First-principles data

LiHC2O2 [P-1] by r2SCAN meta-GGA => mh* (18° from c) 2.8 mₑ, effective mass of holes in a direction inclined at 24° to [1−10] 5.2 mₑ, effective mass of holes in a direction inclined at 29° to [110] 17 mₑ
C18H16MnN5O4 [P-1] by r2SCAN+rVV10 => m*h (∥ [1−10]) 0.88 mₑ
Y3Ga5SnO14 [P321] by r2SCAN meta-GGA => in-plane (ab) hole effective mass 7.3 mₑ, c-axis hole effective mass 6.1 mₑ
C8H4O4Zn [P2_1/c] by r2SCAN+rVV10 => effective mass of holes in a direction inclined at 5° to [10−1] 7.8 mₑ, m*h,b 8.3 mₑ, effective mass of holes in a direction inclined at 11° to [101] 31 mₑ
FeNaGe2O6 [C2/c] by r2SCAN+U => m*h,b 4.9 mₑ, hole band mass in a direction inclined at 12° to [100] 6.2 mₑ, hole effective mass at 12° from the normal to the ab plane 9.9 mₑ
Al4MgS7 [Pmn2_1] by r2SCAN meta-GGA => c-axis hole effective mass 0.83 mₑ, mh* (∥ a) 7.4 mₑ, m*h,b 30 mₑ
VPbBr4 [C2/m] by r2SCAN+U+rVV10 => mh* (2° from c) 1.9 mₑ, m*h,b 4.0 mₑ, hole eff. mass (2° from bc-plane normal) 21 mₑ
LaPuBr5 [P21/m] by r2SCAN+rVV10 => m*h,b 5.3 mₑ, hole eff. mass (2° from bc-plane normal) 13 mₑ